Compound; Symmetry; Theory; Result
orthorhombic Lu₂InF₇; Cmmm, no. 65; GGA-PBEsol; "mean electronic relative permittivity 2.715; long-wavelength refractive index (mean over directions) 1.648"
tetragonal Sn₃GeO₈; P4̄m2, no. 115; N12; "mean electronic relative permittivity 3.987; long-wavelength refractive index (mean over directions) 1.997; birefringence (extraordinary less ordinary index) 0.017"
Na3TaO4; C2/m; GGA-PBEsol; "mean electronic relative permittivity 3.584; long-wavelength refractive index (mean over directions) 1.893"
monoclinic Cd₃Nb₂O₈; C2/m, no. 12; r²SCAN+D3(BJ)-ATM; "mean electronic relative permittivity 3.932; long-wavelength refractive index (mean over directions) 1.983"
monoclinic Ag₄SrPbO₄; C2, no. 5; GGA-PBEsol; "mean electronic relative permittivity 7.203; long-wavelength refractive index (mean over directions) 2.684"
tetragonal CdZnSSe; P4̄m2, no. 115; r²SCAN+D4; "mean electronic relative permittivity 6.015; long-wavelength refractive index (mean over directions) 2.453"
triclinic Rb₃LuBrCl₅; P1, no. 1; r2SCAN meta-GGA; "mean electronic relative permittivity 2.436; long-wavelength refractive index (mean over directions) 1.561"
trigonal RbTlHfF₆; P312, no. 149; GGA-PBEsol; "mean electronic relative permittivity 2.202; long-wavelength refractive index (mean over directions) 1.484; birefringence (extraordinary less ordinary index) -0.096; lowest optical phonon at the zone centre (negative if imaginary) -27.11 cm⁻¹"